HSE06 on r2SCAN geometries gives a Ga atom (bonded to 5 O; 3.00 Å from the defect) at interstitial H (charge -1; as a hydroxyl; nearest metals Ga at 2.5 Å, Ga at 2.5 Å, Ga at 2.8 Å, Ga at 3.0 Å and Ga at 3.0 Å) in amorphous-phase Ga2O3 (remark: such values missed their lab check; a learned potential made the glass; metals trap two of the electrons, and in HSE06 such forms are almost never as stable as charge +1; includes a lasting rearrangement of the glass) a ⁷¹Ga quadrupolar coupling constant C_Q of 13.3 MHz.
RPBE on rescaled rev-vdW-DF2 geometries predicts that C_Nb in Nb(110) (site depth 2.2 Å) (C relaxes off the site) (remark: the same calculation in rev-vdW-DF2 missed its lab check on pure metals; metastable, as a structure with a displaced host atom lies over 1 eV lower) has a substitution energy E_subst with CH4 gas minus 2 H2 as the C source and solid Nb as the Nb sink of 3.21 eV and a segregation energy E_seg with respect to the same type of site at a depth of 4.6 Å (negative if this site is favoured) of 0.00 eV.
ωB97M-V/SMD//B3LYP-D4 predicts that Si cluster model SiH(SiH3)2-H undergoing Si-H oxidation by aqueous ClO⁻ (3 further explicit waters, etchant at 1 mol/L, an alternative to the lowest path found, one-step oxidation) (remark: this method missed its lab check) has a Gibbs free energy barrier at 25 °C (largest rise from the reactants or any preceding minimum) of 100.2 kJ/mol.
LAK on r2SCAN geometries gives a Ga atom (bonded to 4 O; 3.21 Å from the defect) at an O vacancy holding one H (charge -1; as H on metal; the missing O was bonded to 2 Ga and 2 Zn; nearest metals Ga at 1.1 Å, Ga at 1.7 Å, Zn at 2.5 Å, Ga at 3.2 Å and Zn at 3.4 Å) in a-Ga-Zn-O (cation ratio Ga:Zn = 2:1) (remark: such values missed their lab check; a learned potential made the glass; metals trap two of the electrons, and in HSE06 such forms are almost never as stable as charge +1; includes a lasting rearrangement of the glass) a ⁷¹Ga quadrupolar coupling constant C_Q of 14.5 MHz.
binary-encounter-Bethe (BEB) theory on Hartree-Fock orbitals with an ωB97M-V threshold gives gaseous InI (name: indium monoiodide) (remark: not checked against measurements) a total electron ionization cross section at 10 eV of 0.460 Å², a total electron ionization cross section at 12 eV of 1.88 Å², a total electron ionization cross section at 15 eV of 3.92 Å², a total electron ionization cross section at 20 eV of 6.33 Å², a total electron ionization cross section at 30 eV of 8.69 Å² and a total electron ionization cross section at 50 eV of 10.0 Å².
RPBE at r2SCAN's lattice predicts that the B–vacancy complex (B_{Si}–Va_{O}) in α-quartz SiO2 (#154) (charge 0, C1 symmetry, local vibrational mode: the 3rd highest of 4, in a phonon gap) (remark: its lab check passed, but had no case like this) has a harmonic vibrational frequency of 894 cm-1.
PBE0-D3(BJ)//ωB97X-D3(BJ) predicts that gas-phase SiH2Cl2 oxidative addition at the iridium center of [Ir(acac)(CO)2] affording [Ir(SiH2Cl)(acac)Cl(CO)2] (acac: acetylacetonate) (remark: the same calculation in ωB97M-V missed its lab check on activation energies; part of the path wasn't followed, so the barrier may be higher) has an enthalpy of activation at 298 K (singlet pathway, from separated reactants) of 73.4 kJ/mol.
r2SCAN meta-GGA gives rock salt Al0.67Sc0.33N with Ga on 33.3% of the cation sites (stress-free, one quasi-random Sc16Al16Ga16N48 cell) (remark: the same calculation in r2SCAN+rVV10 missed its lab check) a ΔE vs. wurtzite (B4) of 289.4 meV per formula unit.
ωB97M-V/C-PCM//B3LYP-D4 with no outer waters and a literature proton hydration energy predicts that the aqueous equilibrium [Ce(OH)(H2O)7]²⁺ ⇌ [Ce(OH)2(H2O)5]⁺ + H2O + H⁺ (remark: the same calculation in ωB97M-V/SMD missed its lab check) has a dissociation constant (pKa, 25 °C) of 8.8.
RPBE//r2SCAN+rVV10 predicts that the removal of one surface atom as GeBr(g) on initially bare Ge(100), with buckled dimers (p(2×2)), after adsorbing 3.1 HBr per nm² (1.28 nm² cell) (remark: not checked against measurements; an upper bound) has an energy of removal at the most favourable site found, using surface ligands where any are needed of 3.68 eV.
DFT-LDA predicts that wurtzite GaN doped with 25% Sc on the cation sites ((0001) film at 0% biaxial strain, one quasi-random Ga36Sc12N48 cell) (remark: not checked against measurements) has a lattice parameter a of 3.239 Å and a c-axis lattice constant of 5.148 Å.
r2SCAN meta-GGA gives O vacancy near the amorphous Al2O3/amorphous InGaZn4O7 interface (1.4 Å into the amorphous InGaZn4O7 from interface 2, at a site bonded to 2 In + 2 Zn) (remark: one site in one model; not converged with the cell's size; a lower structure may be missing; the same calculation in HSE06 missed its lab check) an effective correlation energy U_eff at charge state +1 of -0.58 eV.
HSE06 ΔSCF on r2SCAN+rVV10 geometries predicts that a C atom (in C2H6Ga; bonded to 3 H and Ga; one of 2 alike) of the adsorbed product of the step O-H* + GaMe3 → O-GaMe2* + CH4 on hydroxylated w-ZnO(0001) with a bridging OH coverage of 5.6 nm⁻² (coverage 0.92 per nm²) (remark: not checked against measurements; the slab has an unscreened polarization field; the product may have lower forms) has a C 1s BE shift relative to C coordinated to 3 H and one Ga in trimethylgallium (TMG) vapor of -2.57 eV.
r2SCAN meta-GGA gives interstitial Ir in 4H-SiC (P63mc) (net spin 0 μB at charge +3 and 1 μB at charge +2) (remark: one charge is never the lowest (negative U); the carrier changes its orbital on the way; such barriers missed their lab check, and real ones can be far lower) a Marcus electron-capture barrier, q = +3 of 1.06 eV, a classical hole capture barrier at charge +2 from the configuration coordinate diagram of 0.07 eV and an activation barrier for capture of a hole at charge +2, Marcus model of 0.16 eV.
optB88-vdW//r2SCAN+rVV10 gives the reaction O-H* + Ru(EtCp)2 → O-Ru(EtCp)* + EtCpH (Ru(EtCp)2 = bis(ethylcyclopentadienyl)ruthenium) at a full inhibitor layer of (dimethylamino)trimethylsilane (bound by SiMe3(NMe2) + H* → SiC3H9* + C2H7N; 2.5 per nm²) on amorphous HfO2 film surface with an areal OH density of 6.7/nm² (1.19 nm² cell) (remark: not checked against measurements; one patch of a glass that a learned potential made) an overall energy change of reaction from isolated reactants to isolated products of 1.30 eV.
BEEF-vdW on rescaled rev-vdW-DF2 geometries gives interstitial N in the Ru(10-10) subsurface (1.4 N atoms/nm², most stable site 2.15 to 4.3 Å deep) (remark: the same calculation in rev-vdW-DF2 missed its lab check on pure metals) an absorption energy of N relative to NH3(g) − 3/2 H2(g) (negative = exothermic) of 2.83 eV and an energy with respect to surface-adsorbed N of 2.54 eV.
r2SCAN + Boltzmann transport with a constant relaxation time gives LaCu2Si2 (#139) (r2SCAN structure) (remark: this method missed its lab check on Hall coefficients for a constant mean free path) an ordinary Hall coefficient for B ∥ a and ωcτ ≪ 1 at 295 K (RH < 0 for electrons) of 3.18 ×10⁻¹⁰ m³/C, an ordinary weak-field Hall coefficient at 295 K with the field along the c axis (negative for electron-like carriers) of 1.08 ×10⁻¹⁰ m³/C and an orientation-averaged normal Hall coefficient at 295 K (low field, negative for n-type conduction) of 2.48 ×10⁻¹⁰ m³/C.
HSE06 on r2SCAN geometries predicts that an O atom (bonded to 1 In, 1 Ga and 1 Zn; 2.99 Å from the defect) at interstitial H (charge +1; as a hydroxyl; nearest metals In at 2.6 Å, Zn at 2.7 Å, In at 2.8 Å, Ga at 3.0 Å and In at 3.1 Å) in amorphous InGaZnO4 with a low mass density of 5.53 g cm⁻³ (remark: such values missed their lab check; a learned potential made the glass) has a ¹⁷O quadrupolar coupling constant C_Q of 5.39 MHz.
ωB97M-V//ωB97X-D3(BJ) gives the reaction SiCl2(OH)(g) + e⁻ → SiCl2(g) + OH⁺(g) + 2e⁻ (remark: not checked against measurements) a thermochemical threshold Eth(0 K) of 16.37 eV.
r2SCAN meta-GGA predicts that Ge segregated at the Σ5 (310)[001] symmetric tilt grain boundary in bcc Mo (substituting for Mo 1.2 Å from the boundary plane, one solute atom per 0.78 nm²) (remark: this method missed its lab check) has an E_seg vs. substitutional solute in bulk Mo (E_seg < 0: segregation favored) of -0.63 eV.
rev-vdW-DF2 predicts that the reaction AlH3(N(CH3)3)* → AlH3* + N(CH3)3* on Al/Ni-terminated NiAl(110) precovered with 22.4 Ni per nm² (0.94 nm² cell) (remark: this method missed its lab check on clean surfaces' barriers; a bond is so stretched that an adsorbate may be little more than its pieces; an adsorbed state may be short-lived; it may split as it lands; the barrier may be far too high, as the path may not begin at the reactant's lowest pose; only an estimate, as no saddle converged) has an activation barrier relative to the adsorbed reactant of 1.02 eV.
rev-vdW-DF2 predicts that the reaction 14 Al(CH3)2Cl(g) + TiF4(g) → Al3Ti(s) + 7 Al(CH3)Cl2(g) + 4 AlF(g) + 21 CH3(g) (remark: this method missed its lab check, putting depositions too far uphill) has an E_elec(products) − E_elec(reactants) of 43.21 eV, a Gibbs free energy change at 200 °C for gaseous reactants and products each at 1 bar of 30.68 eV, a Gibbs free energy change at 300 °C for gaseous reactants and products each at 1 bar of 28.48 eV and a Gibbs free energy change at 400 °C for gaseous reactants and products each at 1 bar of 26.30 eV.
r2SCAN+rVV10 gives the 180° domain wall on (10-10) in wurtzite Ga0.870B0.130N (the zigzag inversion boundary IDB*, one random arrangement of 216 sites) an average length of the bonds formed by Ga within a ferroelectric domain of 1.938 Å, an average length of the bonds formed by B within a ferroelectric domain of 1.642 Å, a mean bond length of Ga at the wall of 1.934 Å and a mean bond length of B at the wall of 1.623 Å.
r2SCAN meta-GGA predicts that Ti at the grain boundary of a Σ3 (112)[1-10] symmetric tilt bicrystal of fcc Cu (substituting for Cu, 1.6 solute atoms per nm²) has a shortest Ti–Cu interatomic distance of 2.51 Å, a Bader charge qB of the Ti impurity of 1.43 e and a normal expansion relative to the clean grain boundary of 0.11 Å.
r2SCAN+rVV10//rev-vdW-DF2 gives the reaction Ir(MeCp)(cod)* + O* → Ir(cyclo[CCH2CH2CHCHCH2CH2CH])(MeCp)* + OH* on Ir(211) (cod: 1,5-cyclooctadiene) (remark: the same calculation in rev-vdW-DF2 missed its lab check) an ETS − EIS, with the reactants adsorbed separately as the initial state of 1.52 eV.
RPBE ΔSCF on r2SCAN+rVV10 geometries predicts that a surface Ru atom (bonded to 6 Al and 4 Ru, and to Cl and Al of the adsorbate; 0.1 Å above the adsorbate-free surface's top heavy atom) beside reacted AlMeCl2 (split into CH3AlCl (on Ru) and Cl (on Al and Ru)) on bare RuAl(110) (coverage 1.00 per nm²) (remark: its lab check passed, but had no case like this; other products may be lower) has a binding energy offset of the ruthenium 3d5/2 photoemission peak from the substrate's own peak of 0.13 eV.
rev-vdW-DF2 gives NH/CoSi2(110), Co/Si-terminated surface (1.21 nm² cell) (remark: not checked against measurements; the surface itself rearranges) an average formation energy per adsorbate at a coverage of 8.2 nm⁻², relative to gas-phase NH3 and H2 of -0.57 eV, an average formation energy per adsorbate at a coverage of 9.1 nm⁻², relative to gas-phase NH3 and H2 of -0.48 eV and an average formation energy per adsorbate at a coverage of 9.9 nm⁻², relative to gas-phase NH3 and H2 of -0.40 eV.
HSE06-D3(BJ)//r2SCAN+rVV10 gives the reaction N-H* + Hf(NEtMe)4 → N-Hf(NEtMe)3* + HNEtMe (Hf(NEtMe)4 = tetrakis(ethylmethylamido)hafnium) on amorphous Si3N4 with surface densities of 4.3 NH2 and 4.3 NH per nm² (2.33 nm² cell) (remark: r2SCAN+rVV10 missed its lab check on barriers; its edge-sharing tetrahedra may be unusually reactive; one patch of a glass that a learned potential made; the slab has a lower form) a barrier height measured from the adsorbed state of 0.46 eV and an apparent barrier (transition state vs. separated reactants) of -0.90 eV.
DFT-LDA predicts that Sn-substituted perovskite CaTiO3 (6 Sn on Ti sites per 8 formula units) (one quasi-random cell, stress-free, space group P21, pseudocubic axes a ≤ b ≤ c) (remark: the same calculation in PBEsol on the r2SCAN+rVV10 structure missed its lab check) has an electronic contribution to the permittivity along a of 4.60, an electronic dielectric constant ε∞ along b of 4.64 and an optical dielectric constant along the c axis of 4.61.
r2SCAN with half a core hole gives the O atom (of those within 4 Å) whose 1s level changes most at an O vacancy (charge +2) in amorphous phase of In-Ga-Zn-O with 1:2:1 cation stoichiometry (remark: such values missed their lab check; a learned potential made the glass; some sites include a lasting rearrangement of the glass) a defect-induced shift of the O K-edge XANES centroid for the same atom (mean of 16 sites) of -0.10 eV, a lowest value over 16 sites of the oxygen K-edge X-ray absorption centroid shift, referenced to the same atom without the defect of -0.67 eV, a highest value over 16 sites of the oxygen K-edge X-ray absorption centroid shift, referenced to the same atom without the defect of 0.84 eV and a 1σ spread in the O K-edge centroid shift across 16 sites of 0.35 eV.
RPBE//rev-vdW-DF2 predicts that the reaction CNH* → NH* + C* on Si-terminated TaSi2(10-12) (remark: not checked against measurements; the surface itself rearranges) has a ΔrE for separately adsorbed species of -0.39 eV.
r2SCAN + Boltzmann transport with a constant mean free path predicts that LuRhSn (#189) (r2SCAN structure) (remark: not checked against measurements) has an orbital MR (B ⊥ I, Bλ = 100 T nm, three-axis average) of 1.1 %, an orbital MR (B ⊥ I, Bλ = 1000 T nm, three-axis average) of 28 %, an orbital LMR at B × MFP = 100 T nm (mean of three axes) of 0.41 % and an orbital LMR at B × MFP = 1000 T nm (mean of three axes) of 9.0 %.